Calculated properties

| Formula | Space group | Case | Functional | Remark | Result |
|---|---|---|---|---|---|
| La2Rh4Ga3Al | P-4m2 | neutral Rh vacancy (site 3 of 3), 30-atom cell | AM05 | - | density of states N(E) averaged over approximately EF ± 0.4 eV 0.582 states/eV per atom |
| NiIr2 | #139 | (001) facet, 16.2 Å thin film | vdW-DF3-opt1 | - | electron work function 5.89 eV |
| PtAg3 | Pm-3m | - | optB86b-vdW | - | density of states N(E) averaged over approximately EF ± 0.4 eV 0.347 states/eV per atom |
| La6CO5 | #12 | - | WC | doubtful: it includes the strain energy of another functional's geometry | formation enthalpy -2.57 eV/atom |
| Ga4PdSc | #11 | substitutional Zn impurity at the Ga site (5-fold site), 1 in every 16 substituted | r2SCAN | - | cell length a 4.103 Å; unit-cell parameter b 6.650 Å; unit-cell edge length c 7.747 Å; average distance from the dopant site to its 5 nearest neighbors 2.599 Å; per-atom volume change ΔV/V0 -0.271 % |
| MoNb14Ta | #123 | neutral N interstitial defect, periodic cell with 32 atoms | r2SCAN | - | displacement d_max of the most displaced host atom 0.393 Å |
| InAl3La4Se8 | #8 | - | HSE06 | - | mean In NN distance 2.620 Å; mean Al NN distance 2.458 Å |
| AgAuZr2 | #139 | (100) facet, 4.2 Å thin film | HSE06 | - | electron work function 3.61 eV |
| TiVPt6 | P4/mmm | Fe substituting for V, 1 in 4 | r2SCAN | - | density of states N(E) averaged over approximately EF ± 0.4 eV 0.680 states/eV per atom; spin polarization around the Fermi energy 23.27 %; total spin moment per cell 9.683 μB; maximum spin magnetic moment on a single atom 3.659 μB |
| AlZnBa2 | #160 | - | vdW-DF2 | - | density of states N(E) averaged over approximately EF ± 0.4 eV 1.166 states/eV per atom |
| SrLiAs | #62 | (010) facet, 6.7 Å thin film | BEEF-vdW | - | E_vac − E_CBM 2.55 eV |
| 24R-silicon carbide | - | substitutional Ge impurity at the C site (site 3 of 8), doped with 12.5% germanium | r2SCAN | - | theoretical gap between the highest occupied and lowest unoccupied levels 0.000 eV |